{"compound": "ZrO⁻ + OH channel of dissociative attachment to ZrO(OH) in the gas phase", "method": "ωB97M-V//ωB97X-D3(BJ)", "remark": "not checked against measurements", "0 K thermochemical limit for the reaction [eV]": 3.98}
{"compound": "gas-phase dissociative electron attachment e⁻ + MoO(Me-amd) → MoO + Me-amd⁻", "system": "Me-amd: N,N'-dimethylacetamidinato", "method": "CCSD(T)//ωB97X-D3(BJ)", "remark": "not checked against measurements; some of this molecule's thresholds have a large triples correction", "0 K thermochemical limit for the reaction [eV]": 2.95}
{"compound": "the gas-phase dissociative electron attachment e⁻ + AlCl2(NSi2H6) → AlCl2 + NSi2H6⁻", "method": "ωB97M-V//ωB97X-D3(BJ)", "remark": "not checked against measurements", "0 K thermochemical limit for the reaction [eV]": 1.87}
{"compound": "gas-phase dissociative ionization e⁻ + CH2SiMe3 → CH3Si(CH)(CH3)2 + H⁺ + 2 e⁻", "system": "parent molecule: trimethylsilylmethyl radical", "method": "B2GP-PLYP-D3(BJ)//ωB97X-D3(BJ)", "remark": "not checked against measurements", "0 K thermochemical limit for the reaction [eV]": 17.91}
{"compound": "gas-phase dissociative electron attachment e⁻ + HfCl3(SMe) → HfCl3 + SMe⁻", "method": "CCSD(T)//ωB97X-D3(BJ)", "remark": "not checked against measurements", "0 K thermochemical limit for the reaction [eV]": 2.07}
{"compound": "gas-phase negative ion formation via e⁻ + SiHF3 → SiF3 + H⁻", "method": "CCSD(T)//ωB97X-D3(BJ)", "remark": "not checked against measurements", "0 K thermochemical limit for the reaction [eV]": 3.57}
{"compound": "gas-phase negative ion formation via e⁻ + WO2F2 → WOF2 + O⁻", "method": "CCSD(T)//ωB97X-D3(BJ)", "remark": "not checked against measurements", "0 K thermochemical limit for the reaction [eV]": 5.64}
{"compound": "the gas-phase dissociative electron attachment e⁻ + TiHCl → TiCl⁻ + H", "method": "CCSD(T)//ωB97X-D3(BJ)", "remark": "not checked against measurements", "0 K thermochemical limit for the reaction [eV]": 1.60}
{"compound": "the gas-phase dissociative ionization e⁻ + n-C3F7OCH3 → n-C3F7⁺ + OCH3 + 2 e⁻", "system": "parent molecule: heptafluoropropyl methyl ether", "method": "r²SCAN-D4//ωB97X-D3(BJ)", "0 K thermochemical limit for the reaction [eV]": 13.10}
{"compound": "gas-phase dissociative electron attachment e⁻ + AsH2Et → AsHEt⁻ + H", "method": "r²SCAN-D4//ωB97X-D3(BJ)", "remark": "not checked against measurements", "0 K thermochemical limit for the reaction [eV]": 2.09}
{"compound": "dipolar dissociation (DD) channel e⁻ + Zr(OH)4 → [OH]⁻ + [Zr(OH)3]⁺ + e⁻ (gas phase)", "method": "ωB97M-V//ωB97X-D3(BJ)", "remark": "not checked against measurements", "0 K thermochemical limit for the reaction [eV]": 10.00}
{"compound": "gas-phase ion-pair formation e⁻ + GaH2(NEtMe) → GaH(NEtMe)⁺ + H⁻ + e⁻", "method": "r²SCAN-D4//ωB97X-D3(BJ)", "remark": "not checked against measurements", "0 K thermochemical limit for the reaction [eV]": 9.04}
{"compound": "Os(OH)⁻ + OH channel of dissociative attachment to Os(OH)2 in the gas phase", "method": "r²SCAN-D4//ωB97X-D3(BJ)", "remark": "not checked against measurements; a ground state's spin is unsure", "0 K thermochemical limit for the reaction [eV]": 3.30}
{"compound": "gas-phase ion-pair formation e⁻ + AlMe(dmae) → Al(dmae)⁺ + CH3⁻ + e⁻", "system": "dmae: 2-dimethylaminoethoxo", "method": "PBE0-D3(BJ)//ωB97X-D3(BJ)", "remark": "not checked against measurements", "0 K thermochemical limit for the reaction [eV]": 8.64}
{"compound": "Sb(CF3)(g) + e⁻ → Sb(g) + CF3⁻(g)", "method": "r²SCAN-D4//ωB97X-D3(BJ)", "remark": "not checked against measurements", "0 K thermochemical limit for the reaction [eV]": 0.46}
{"compound": "the gas-phase dissociative ionization e⁻ + W(CO)2(N2) → W(CO)2 + N2⁺ + 2 e⁻", "method": "ωB97M-V//ωB97X-D3(BJ)", "remark": "not checked against measurements", "0 K thermochemical limit for the reaction [eV]": 17.13}